Compound, Space group, System, Theory, Remark, Computed energy gap [eV]
W₂BaO₆, C2/m, -, r2SCAN, -, 1.59
Au₂AgTeSe₃I, Cm, fixed AgAu₂TeSe₃Br cell, HSE06, doubtful: it relaxed to a cell whose proportions differ from the given one's by over 8%, 1.69